ZnGaInO₄ (P2/m, monoclinic), magnesium-tungsten pair (Mg_Zn–W_In), Ga and Zn ordered in rows, charge +1, spin 1, on the In site with 6 O at a mean 2.19 Å, about C1 symmetry, nucleus: In with 6 O at 2.14 to 2.24 Å, 3.34 Å from the atom with the most spin, mean of 2 alike by r2SCAN on HSE06 geometries (remark: sensitive to the k-mesh; the isotropic part lacks core polarization) => ¹¹⁵In isotropic hyperfine constant 305 MHz, axial hyperfine parameter b for indium-115 (with A∥ = a + 2b) 2.58 MHz
InP, nitrogen-vacancy pair (N_P–Va_In), charge -2, spin 1/2, about Cs symmetry, nucleus: In with 4 P at 2.55 to 2.58 Å, 2.55 Å from the atom with the most spin by r2SCAN on HSE06 geometries (remark: the isotropic part lacks core polarization; in a test radical the isotropic part was over 25% off the all-electron value) => ¹¹⁵In isotropic hyperfine constant -86.1 MHz, axial hyperfine parameter b for indium-115 (with A∥ = a + 2b) -1.33 MHz
bixbyite In₂O₃ (Ia3̄, cubic), molybdenum-vacancy pair (Mo_In–Va_In), charge +1, spin 1/2, on the In site with 6 O at a mean 2.18 Å and the In site with 6 O at a mean 2.19 Å, about C1 symmetry, nucleus: In with 6 O at 2.07 to 2.30 Å, 2.3 Å from the atom with the most spin by r2SCAN on HSE06 geometries (remark: this charge is never the stable one; the isotropic part lacks core polarization) => ¹¹⁵In isotropic hyperfine constant -167 MHz, axial hyperfine parameter b for indium-115 (with A∥ = a + 2b) -2.39 MHz
beta-Ga₂O₃ (C2/m, monoclinic), indium-oxygen pair (In_Ga–Oᵢ), charge -1, spin 1/2, on the Ga site with 6 O at a mean 2.00 Å, about C1 symmetry, nucleus: In with 7 O at 2.10 to 2.29 Å, part of the defect, 2.29 Å from the atom with the most spin by DD-PBE0 on HSE06 geometries (remark: this charge is never the stable one; the isotropic part lacks core polarization) => ¹¹⁵In isotropic hyperfine constant -162 MHz, axial hyperfine parameter b for indium-115 (with A∥ = a + 2b) -4.74 MHz
monoclinic HfO₂ (P2₁/c, monoclinic), indium-sulfur pair (In_Hf–S_O), charge 0, spin 1/2, on the O site with 3 Hf at a mean 2.08 Å, about C1 symmetry, nucleus: In with 5 O at 2.07 to 2.38 Å and 1 S at 2.36 Å, part of the defect, 2.36 Å from the atom with the most spin by r2SCAN on HSE06 geometries (remark: this charge is never the stable one; the isotropic part lacks core polarization) => ¹¹⁵In isotropic hyperfine constant 60.2 MHz, axial hyperfine parameter b for indium-115 (with A∥ = a + 2b) 9.37 MHz
GaN, beryllium-indium pair (Be_Ga–In_Ga), charge 0, spin 1/2, about C1 symmetry, nucleus: In with 4 N at 2.10 to 2.12 Å, part of the defect, 3.82 Å from the atom with the most spin by HSE06 (remark: the isotropic part lacks core polarization) => ¹¹⁵In isotropic hyperfine constant -3.32 MHz, axial hyperfine parameter b for indium-115 (with A∥ = a + 2b) 0.33 MHz